First-principles data

Task: estimate the DFT (LDA) result for a neutral chlorine antisite on the iodine site (Cl_{I}) in Cd2I3Cl (space group R-3m) (vs. pure elements, 24 atoms/cell).
Answer: formation energy -0.4 eV

Q: What does MACE-MPA-0 (machine-learned potential) give for a substitutional oxygen impurity at the nitrogen site (O_{N}) (site 1 of 2) in Sc2GaN3 (space group Immm) (on 1 of 15 sublattice sites)?
A: The energy of substitution is -3.4 eV.

Q: What does DFT (LDA) give for the Sn2GeSeTe2(11-20) surface (space group P3m1) (6.4 Å thick) (remark: doubtful: it includes the strain energy of another functional's geometry)?
A: The surface energy per unit area is 0.5 J m-2.

In the lab, Zr (α (hcp), P63/mmc) shows a mean surface energy of 1.9 J/m².
Q: What does DFT-PBEsol give for the alpha-Zr(10-10) surface (space group P63/mmc) (11.0 Å thick)?
A: The surface energy per unit area is 1.8 J m-2.

Q: What does TPSS give for Pb4HfZrSn2O12 (space group Amm2) (remark: doubtful: it includes the strain energy of another functional's geometry)?
A: The mixing energy relative to Pb2ZrSnO6 and Pb2HfSnO6 in the Pmm2 structure is 0.114 meV/atom.

Q: What does DFT (LDA) give for FeB-type ZrGe (remark: doubtful: it includes the strain energy of another functional's geometry)?
A: The ΔH_f is -0.9 eV per atom.

Q: What does DFT-PBEsol give for ScCo2Si2 (space group I4/mmm)?
A: The density of states within about 0.2 eV of the Fermi energy is 0.505 states/eV per atom.

Task: estimate the DFT (LDA) result for the KNaTe(001) surface (space group Pnma) (13.9 Å thick).
Answer: ionization energy 3.7 eV

Q: What does DFT (r2SCAN) give for a sheet of InAl2P3 (space group P3m1) (2 layers) (remark: doubtful)?
A: The E_vac − E_F is 5.8 eV.

Task: estimate the DFT (LDA) result for the (11-20) surface of CdZnO2 (space group P3m1) (10.1 Å film).
Answer: computed lowest direct bandgap 0.751 eV

Q: What does DFT-PBEsol give for the SnGeSSe(110) surface (space group Pmc21) (5.8 Å thick)?
A: The computed lowest direct bandgap is 1.228 eV.

Q: What does DFT-PBEsol give for a (101) slab of BaZn2As2 (film thickness ~8 Å, plane indexed on the ordered lattice, P replacing the outermost As atoms)?
A: The electron affinity (EA) is 3.8 eV.

Q: What does PET-OMat-S+D3(BJ) (machine-learned potential) give for a sheet of InGaSe2 (space group R3m) (3 layers)?
A: The cleavage energy is 0.3 J m-2.

Task: estimate the DFT-PBEsol result for a neutral missing silicon atom (v_{Si}) (site 6 of 6) in Si2CGe (space group Cm) (24-atom simulation cell).
Answer: density of states within about 0.4 eV of the Fermi energy 0.232 states/eV per atom

Task: estimate the DFT (r2SCAN) result for Ga4Al2SbPAs4 (space group C2) (remark: doubtful: it includes the strain energy of another functional's geometry).
Answer: ΔH_f -0.5 eV per atom

Q: What does DFT-PBEsol give for the CsLi2Cl3(110) surface (space group Cmcm) (14.6 Å thick)?
A: The ionization energy is 7.0 eV.